## SrIr2In2 [I4/mmm], Al substituting for In, 1 in 10
hybrid DFT (HSE06) results
electronic density of states near the Fermi level (within about 0.4 eV): 0.390 states/eV per atom

## ZrTi3C2S2 [P3m1]
hybrid DFT (HSE06) results
electronic density of states near the Fermi level (within about 0.4 eV): 0.230 states/eV per atom

## Sr2CaPd4In3 [C222, No. 21], K substituting for Sr, 1 in 6
r²SCAN+SOC results
electronic density of states near the Fermi level (within about 0.4 eV): 0.505 states/eV per atom

## Ca2MgPd3Sb4 [P-4m2], Sc substituting for Ca, 1 in 8
DFT (r2SCAN) results
electronic density of states near the Fermi level (within about 0.4 eV): 0.330 states/eV per atom